Computed values

Task: estimate the r²SCAN+rVV10 result for ordered InAs₀.₈₇₅P₀.₁₂₅ (F4̄3m).
Answer: specific heat c at T = 300 K 0.257 J/g·K

Task: estimate the DFT (r2SCAN) result for Co 2p in CoNiSi₄ (P4/mmm) (reference: CoTe2, in space group 164).
Answer: binding energy EB (EF = 0) 779.01 eV, core-level shift (CLS) 0.95 eV, initial-state core-level shift 0.70 eV and screening contribution to the core-level shift 0.25 eV

Task: estimate the DFT (r2SCAN) result for ErZnAsO (P4/nmm) (T/K = 300).
Answer: lattice thermal conductivity along the a axis 7.1 W/(m·K), κL,b 7.1 W/(m·K) and c-axis phonon thermal conductivity kph 2.6 W/(m·K)

Task: estimate the r²SCAN with spin–orbit coupling result for BiInO₄ (P2/c) (remark: The undoped crystal's own electrons and holes change the coefficient by 10 μV/K or more up to 10¹⁹ per cm³ at 300 K, up to 10²⁰ at 600 K and up to 10²¹ at 900 K, and the second set's often at heavier doping and lower temperature too. Those values, of which some even have their sign reversed, hang on the gap, and on giving electrons and holes the same relaxation time. r2SCAN usually makes a gap too narrow. HSE06 gives these bands a gap of 1.16 eV).
Answer: largest principal value of the undoped σ/τ tensor at 300 K 0.040 ×10¹⁸ per Ω m s, largest principal value of the undoped σ/τ tensor at 600 K 1.1 ×10¹⁸ per Ω m s, largest principal value of the undoped σ/τ tensor at 900 K 3.6 ×10¹⁸ per Ω m s, undoped electrical conductivity normalised by relaxation time τ (second principal axis, 300 K) 0.036 ×10¹⁸ per Ω m s, undoped electrical conductivity normalised by relaxation time τ (second principal axis, 600 K) 1.0 ×10¹⁸ per Ω m s and undoped electrical conductivity normalised by relaxation time τ (second principal axis, 900 K) 3.4 ×10¹⁸ per Ω m s

Task: estimate the r²SCAN+U result for Rb₂Nb₆VCl₁₈ (R3̄) (T/K = 600).
Answer: single-grain lattice thermal conductivity κl (a axis, 100 nm grain) 0.56 W/(m·K), grain-interior phonon thermal conductivity parallel to b at 100 nm grain size 0.56 W/(m·K) and κL along c in a single 100 nm grain 0.62 W/(m·K)

Task: estimate the DFT (r2SCAN) result for In₅S₅Cl (P2₁/m).
Answer: vibrational frequency with the highest IR intensity 195 cm^-1, infrared intensity IIR of the strongest IR-active phonon 808 km/mol, IR intensity summed over all modes 4452 km/mol and max. polar LO freq. 333 cm^-1

Task: estimate the r²SCAN+U result for ZnNiTiO4 (Imma) (at 600 K).
Answer: cubic anharmonicity of the forces at classical thermal amplitudes as a percentage of the harmonic term 24, percentage share of four-phonon interactions in the scattering of heat-conducting phonons 17 and tunnelling contribution as a percentage of thermal conductivity 15

Q: What does DFT (r2SCAN) give for CdZn₂O₃ (Cc)?
A: The mean on-site force constant Φii of Cd is 154 N/m, the mean on-site force constant Φii of Zn is 168 N/m and the mean on-site force constant Φii of O is 186 N/m.

Q: What does hybrid DFT (HSE06) give for La₂O₂(O₂) (Amm2)?
A: The electronic part of the relative permittivity (εel) is 3.82, the optical index n is 1.95, the optical birefringence is 0.121, the reflectance in the transparent region below the gap is 0.104 and the electronic contribution to the polarizability is 10.7 Å³ per formula unit.

Q: What does r²SCAN with spin–orbit coupling give for MoAlB MAB phase (Cmcm) (remark: The undoped crystal's own electrons and holes change the coefficient by 10 μV/K or more up to 10²¹ per cm³ at 300 K, up to 10²¹ at 600 K and up to 10²¹ at 900 K, and the second set's often at heavier doping and lower temperature too. Those values, of which some even have their sign reversed, hang on the overlap, and on giving electrons and holes the same relaxation time. r2SCAN can close a real gap. HSE06 gives these bands no gap)?
A: The S (undoped, τ ∝ 1/DOS, 300 K) is 9 μV/K, the S (undoped, τ ∝ 1/DOS, 600 K) is 7 μV/K and the S (undoped, τ ∝ 1/DOS, 900 K) is 5 μV/K.

Q: What does r²SCAN+U and HSE06 give for FeVSbO₆ (P4₂nm)?
A: The vibrational frequency with the highest IR intensity is 393 cm^-1, the infrared intensity IIR of the strongest IR-active phonon is 3542 km/mol, the IR intensity summed over all modes is 12513 km/mol and the max. polar LO freq. is 802 cm^-1.

Q: What does DFT (r2SCAN) give for Ba2HfTiO6 (P4mm) (at 600 K)?
A: The κL is 3.4 W/(m·K), the κ_lat without phonon-isotope scattering is 3.4 W/(m·K), the lattice thermal conductivity at a grain size of 100 nm is 2.9 W/(m·K), the thermal diffusivity of the lattice is 1.2 mm²/s, the volumetric heat capacity at constant volume is 2.84 MJ/(m³ K) and the anharmonic linewidth/frequency (heat-capacity-weighted, %) is 4.5.